Crystal & Space group & Case & Functional & Result \\
\hline
Pt5Sn2 & P4/mmm & +2% uniaxial strain along [110], other dimensions held & HSE06 hybrid DFT & density of states within about 0.2 eV of the Fermi level 0.165 states/eV per atom \\
C12H8AuN5O3 & C2 & -0.75% biaxial strain in the (001) plane & r²SCANh & theoretical smallest direct gap 2.242 eV \\
Mg2ScTiIr2Zn2 & P-4m2 & on the lattice of Mg2TiVIr2Zn2 & SOGGA & theoretical band gap 0.00 eV \\
CoSmY & Immm & - & PET-OMat-S (machine-learned potential) & volume 25.0 Å³ per atom \\
Al2TaNbO8 & Cm & -3% biaxial strain in the (100) plane, other dimensions held & HSE06@PBE & theoretical band gap 5.86 eV \\
samarium oxyfluoride & P4/nmm & - & DFT (PBEsol) & energy of formation -3.45 eV per atom \\
Pt3Zn2Sn & P-3m1 & - & PET-OMat-S (machine-learned potential) & elastic constant C11 215.3 GPa; elastic constant C12 131.2 GPa; elastic constant C13 125.5 GPa; elastic constant C33 124.4 GPa; elastic constant C44 20.27 GPa \\
cubic spinel CuO4Rh2 & - & - & r2SCAN meta-GGA & density 7.164 g/cm³; mean distance to the nearest neighbour 2.016 Å; lattice constant a 8.518 Å; mean distance from the O site to its 4 nearest neighbours 2.032 Å \\